Simulation summary

* Ca4Ag3Bi(01-18) [R-3m, no. 166], Ag-terminated, with Ca beneath: r2SCAN E_vac − EF 3.00 eV
* CuAl(001) [C2/m, no. 12], Cu-terminated, with Al beneath: r2SCAN E_vac − EF 4.65 eV
* CrMnIr2 [P4/mmm], (001) surface, ending in 2 Ir over CrMn: r2SCAN E_vac − EF 5.02 eV
* LaCuZn2(001) [Cmcm, no. 63], Zn-terminated, with Zn beneath: r2SCAN E_vac − EF 4.31 eV
* BaPd4B [Pnma], (100) surface, ending in Pd over PdB: r2SCAN E_vac − EF 3.39 eV
* Ba7SrPd3(11-1) [Cm, no. 8], terminated by 2 Ba, with Pd, 2 Ba and 2 Ba beneath: r2SCAN+rVV10 E_vac − EF 2.43 eV
* Ca3Zn [Cmcm], (010) surface, ending in Ca over 2 Ca: r2SCAN E_vac − EF 2.86 eV
* Ca4YIn5(100) [P4/mmm, no. 123], Ca4Y-terminated, with 5 In beneath: r2SCAN E_vac − EF 2.88 eV
* Ce3Ga(100) [Pm-3m, no. 221], terminated by half a plane of Ce, with CeGa beneath: r2SCAN E_vac − EF 2.70 eV
* CsCl-type LuCd(100) [Pm-3m, no. 221], Cd-terminated, with Lu beneath: r2SCAN E_vac − EF 4.00 eV
* Y-123 (Ba2YCu3O7), (001) facet, Ba-terminated, with O beneath: r2SCAN E_vac − EF 1.91 eV [measured: Ba2YCu3O7 (Pmmm): work function = 6.1 eV (approximate)]
* Y4Mg2C(110) [Cmmm, no. 65], Mg-terminated, with Y beneath: r2SCAN E_vac − EF 3.24 eV